Computed values

When Ag2AuGaF6 in #12 is calculated with HSE12s, the calculated electronic band gap is 2.87 eV.